Simulation summary

Calculations on CdSSeZn (#25) (under biaxial strain of +1.5% in the (100) plane) with r2SCAN (remark: without LO-TO splitting) yield a highest zone-center phonon of 264 cm-1.